DFT results

When Hf4Te3Se in #5 is calculated with HSE06 hybrid DFT (remark: doubtful: it includes the strain energy of another functional's geometry), the energy of mixing from HfSe and HfTe in the I41md structure is 40.67 meV/atom.